BaSrCN2I2 (Cm, no. 8); r2SCAN+rVV10; effective hole mass 10° away from the [10−1] direction 0.60 m_0; effective hole mass 25° away from the [101] direction 2.1 m_0; hole effective mass along the b axis 2.6 m_0
Sr3SnBr4F4 (P4mm); r²SCAN; in-plane (ab) hole effective mass 0.87 m_0
U3PaRb3Te8 (R-3m, no. 166); r2SCAN+rVV10; in-plane (ab) hole effective mass 0.76 m_0; hole effective mass along [001] 27 m_0
PdAgF6 (Cc, no. 9); r²SCAN; effective hole mass 22° away from the [10−1] direction 11 m_0; hole effective mass along the b axis 13 m_0; effective hole mass 14° away from the [101] direction 22 m_0
Sc2YCs3Se6 (C2/m, no. 12); r2SCAN+rVV10; hole effective mass along the a axis 0.50 m_0; hole effective mass along the b axis 0.50 m_0; m_h* (⊥ ab plane) 4.5 m_0
MnLi2PoO6 (Pnn2, no. 34); r²SCAN; hole effective mass along [001] 5.0 m_0; hole effective mass along the b axis 10 m_0; hole effective mass along the a axis 15 m_0
PuAuI6 (P-1, no. 2); r2SCAN+rVV10; effective hole mass 22° away from the [110] direction 3.0 m_0; effective hole mass 15° away from the [1−1−1] direction 6.7 m_0; effective hole mass 19° away from the [101] direction 9.8 m_0
ErY3S6 (R-3); r2SCAN+rVV10; in-plane (ab) hole effective mass 1.0 m_0; hole effective mass along [001] 1.7 m_0
K5Br4F (I4/mmm, no. 139); r2SCAN+rVV10; in-plane (ab) hole effective mass 2.0 m_0
ScY2Na3S6 (C2/m, no. 12); r²SCAN; hole effective mass along the a axis 0.68 m_0; hole effective mass along the b axis 0.68 m_0; m_h* (⊥ ab plane) 4.0 m_0
Bi2CuVO7 (P-1); r²SCAN; hole effective mass at 10° from the normal to the bc plane 1.4 m_0; effective hole mass 7° away from the [01−1] direction 2.7 m_0; effective hole mass 10° away from the [011] direction 8.4 m_0
YSO5H (P21/c, no. 14); r²SCAN; valence-band hole effective mass at an angle of 12° to a 6.3 m_0; hole effective mass along the b axis 6.9 m_0; hole effective mass at 12° from the normal to the ab plane 13 m_0